DFT results

SnGe3C2 (space group P3m1) (at 5 GPa) was studied in r²SCAN, where its N(E) within ~0.2 eV of EF equals 0.128 states/eV per atom.
TaVWRu (space group #99) (-1.5% uniaxial strain along [110]) was studied in rVV10, where its N(E) within ~0.2 eV of EF equals 0.544 states/eV per atom, its avg. Fermi velocity vF equals 3.145 10⁵ m/s, its elastic strain energy equals 2.866 meV atom⁻¹ and its σ (uniaxial, tension positive) equals -3.813 GPa.